We ran r²SCAN+rVV10 on SrZnPF in P4/nmm and found that its density is 4.71 g/cm³, its energy above competing phases is -14 meV/atom and its cohesive energy is 4.16 eV/atom.
When Ti2TcRu in P4/mmm is calculated with r2SCAN meta-GGA, the resistivity at 300 K is 14 μΩ cm.
When ScRuP in Pnma is calculated with r²SCAN, from the Fermi surface, the mean plasma frequency is 2.30 eV.
We ran r2SCAN meta-GGA on YCoC₂ in Cc and found that its density is 5.96 g/cm³, its energy above competing phases is -64 meV/atom, its cohesive energy is 6.41 eV/atom and its states at Fermi level is 0.32 per eV per atom.
When KSb₂ in Fd3̄m is calculated with DFT (PBE), the volume is 33 Å³/atom.
When Ca(OH)F in Pmn2₁ is calculated with HSE06 hybrid DFT, the volume is 12 Å³/atom.
We ran r2SCAN meta-GGA on Rb₂ZnH₄ in Pnma and found that its magnetic moment is 0.0 μB/atom.
When Lu₄PbC₂Sb in P6̄m2 is calculated with r²SCAN+rVV10, the highest plasma frequency of any direction is 5.56 eV and the difference between the highest and the lowest plasma frequency is 5.05 eV.
When zincospiroffite (Zn₂Te₃O₈) is calculated with r2SCAN meta-GGA, the electronic permittivity by r2SCAN is 4.16.
We ran r²SCAN+rVV10 on RbCu₂VS₄ in Ama2 (remark: without LO-TO splitting) and found that its highest zone-center phonon is 488 cm-1.
We ran HSE06 hybrid DFT on Cs2SrCdBr6 in I4/m and found that its theoretical band gap is 4.5 eV.
We ran HSE06 hybrid DFT on LiBaLaCl₆ in P3 and found that its theoretical band gap is 6.0 eV.